First-principles data

formula	symmetry	case	functional	result
2H-NbS2	P63/mmc	V substituting for Nb, 1 in 8	rVV10	lattice constant a 3.363 angstrom; c-axis lattice parameter 11.99 angstrom; ⟨d⟩ from the doped site to its 6 NNs 2.442 angstrom; change in cell volume per atom -0.747 %
WIrCo2	Ama2	-	DFT (PBEsol)	lattice constant a 4.185 angstrom; b-axis length 9.113 angstrom; c-axis lattice parameter 5.192 angstrom
A15 V3Ni	-	substitutional lead on the vanadium site, 1/24 substitution	r2SCAN meta-GGA	lattice constant a 4.673 angstrom; ⟨d⟩ from the doped site to its 14 NNs 2.796 angstrom; change in cell volume per atom 2.422 %
MnPt7	I4/mmm, #139	substitutional cobalt on the manganese site, 1/4 substitution	r2SCAN meta-GGA	lattice constant a 5.553 angstrom; c-axis lattice parameter 7.836 angstrom; ⟨d⟩ from the doped site to its 12 NNs 2.761 angstrom; change in cell volume per atom -0.365 %
HgZn5Se3Te3	Cm, #8	substitutional bismuth on the tellurium site (site 2 of 3), 1/9 substitution	r2SCAN meta-GGA	lattice constant a 15.73 angstrom; b-axis length 4.150 angstrom; c-axis lattice parameter 10.19 angstrom; ⟨d⟩ from the doped site to its 4 NNs 2.666 angstrom; change in cell volume per atom 0.228 %
La2AgAl7	P4mm, #99	-	r2SCAN meta-GGA	lattice constant a 4.359 angstrom; c-axis lattice parameter 11.12 angstrom
Ta5Al6	Cmmm	-	r2SCAN meta-GGA	lattice constant a 4.438 angstrom; b-axis length 28.54 angstrom; c-axis lattice parameter 2.851 angstrom; density ρ 9.810 g cm⁻³; average nearest-neighbor distance 2.650 angstrom; mean Ta–neighbor distance (13 nearest neighbors) 2.920 angstrom
Pd4Au2Cu5	C2/m, #12	-	r2SCAN meta-GGA	lattice constant a 13.50 angstrom; b-axis length 3.872 angstrom; c-axis lattice parameter 6.161 angstrom; density ρ 12.33 g cm⁻³; average nearest-neighbor distance 2.638 angstrom; lattice parameter β (conventional cell) 108.0 °
Ba2IrO4	I4/mmm	In substituting for Ir, 1 in 5	r2SCAN meta-GGA	lattice constant a 4.052 angstrom; c-axis lattice parameter 13.33 angstrom; ⟨d⟩ from the doped site to its 6 NNs 2.143 angstrom; change in cell volume per atom 1.935 %
Sc3In2Al	P4/mmm, #123	-	r2SCAN meta-GGA	lattice constant a 3.182 angstrom; c-axis lattice parameter 12.62 angstrom
CaAg6Ga4	P-6m2, #187	substitutional tin on the gallium site (9-fold site), 1/12 substitution	r2SCAN meta-GGA	lattice constant a 7.458 angstrom; c-axis lattice parameter 4.347 angstrom; ⟨d⟩ from the doped site to its 9 NNs 2.835 angstrom; change in cell volume per atom 1.851 %
Ti4InSbN2	P-6m2, #187	-	r2SCAN meta-GGA	lattice constant a 3.185 angstrom; c-axis lattice parameter 13.22 angstrom; density ρ 6.518 g cm⁻³; average nearest-neighbor distance 2.310 angstrom; shortest interatomic distance d_min 2.098 angstrom
VRuCoGa	F-43m, #216	-	DFT (PBEsol)	lattice constant a 5.832 angstrom
Ru7B3	P63mc, #186	substitutional cadmium on the ruthenium site (site 1 of 3), 1/28 substitution	r2SCAN meta-GGA	lattice constant a 7.512 angstrom; c-axis lattice parameter 4.694 angstrom; ⟨d⟩ from the doped site to its 3 NNs 2.387 angstrom; change in cell volume per atom 1.188 %
Cu2CdGeSTe3	Cm, #8	-	HSE06 hybrid DFT	lattice constant a 8.499 angstrom; b-axis length 8.571 angstrom; c-axis lattice parameter 7.139 angstrom; density ρ 5.693 g cm⁻³; average nearest-neighbor distance 2.452 angstrom; mean S–neighbor distance (4 nearest neighbors) 2.382 angstrom
AgAl4	I4/m, #87	substitutional nickel on the aluminum site (site 1 of 2), 1/32 substitution	DFT (PBEsol)	lattice constant a 6.350 angstrom; c-axis lattice parameter 4.000 angstrom; ⟨d⟩ from the doped site to its 12 NNs 2.759 angstrom; change in cell volume per atom -1.515 %
tetragonal SrTiO3	I4/mcm	H substituting for Ti, 1 in 8	r2SCAN meta-GGA	lattice constant a 5.496 angstrom; c-axis lattice parameter 7.891 angstrom; ⟨d⟩ from the doped site to its 6 NNs 2.014 angstrom; change in cell volume per atom 0.004 %
ZrW2O8	-	2D form	HSE06 hybrid DFT	lattice constant a 5.911 angstrom; thickness t measured between outermost atomic centres 6.921 angstrom
Ca2Pt2Sn	C2/m, #12	substitutional arsenic on the tin site, 1/6 substitution	r2SCAN meta-GGA	lattice constant a 9.870 angstrom; b-axis length 5.708 angstrom; c-axis lattice parameter 4.429 angstrom; ⟨d⟩ from the doped site to its 4 NNs 2.640 angstrom; change in cell volume per atom -1.295 %
Cd4SeTe3	Cm	-	DFT (PBEsol)	lattice constant a 7.801 angstrom; b-axis length 4.514 angstrom; c-axis lattice parameter 14.93 angstrom; density ρ 5.847 g cm⁻³; average nearest-neighbor distance 2.735 angstrom; mean Se–neighbor distance (4 nearest neighbors) 2.685 angstrom
In4GaAlN6	R3	Pb substituting for In (site 2 of 2), 1 in 8	r2SCAN meta-GGA	lattice constant a 5.952 angstrom; c-axis lattice parameter 16.60 angstrom; ⟨d⟩ from the doped site to its 4 NNs 2.351 angstrom; change in cell volume per atom 1.843 %
Bi12S23I	Cm	-	r²SCAN+D3(BJ)	lattice constant a 16.00 angstrom; b-axis length 12.12 angstrom; c-axis lattice parameter 11.48 angstrom
Ti3C2O	C2/m, #12	substitutional vanadium on the titanium site (site 1 of 2), 1/18 substitution	r2SCAN meta-GGA	lattice constant a 5.261 angstrom; b-axis length 9.117 angstrom; c-axis lattice parameter 5.283 angstrom; ⟨d⟩ from the doped site to its 6 NNs 2.150 angstrom; change in cell volume per atom -0.535 %
RhCo5Ni	R3m, #160	-	DFT (PBEsol)	lattice constant a 2.511 angstrom; c-axis lattice parameter 42.44 angstrom; density ρ 9.805 g cm⁻³; average nearest-neighbor distance 2.446 angstrom; shortest interatomic distance d_min 2.427 angstrom